{"compound": "W", "space_group": "Im-3m", "system": "ordered alloy with Cr on 1 of 16 W sites, neutral W15Cr cell of symmetry Pm-3m, in tension along [100], other stresses relaxed", "method": "r2SCAN", "remark": "run without spin, though a magnetic state lies lower at the highest stress", "d(W–W) (most elongated W–W bond, tensile strain ε = 12.5%) [angstrom]": 3.595, "d(W–W) (most elongated W–W bond, tensile strain ε = 15%) [angstrom]": 3.714, "d(W–W) (most elongated W–W bond, tensile strain ε = 17.5%) [angstrom]": 3.828, "d(W–W) (most elongated W–W bond, tensile strain ε = 20%) [angstrom]": 3.947}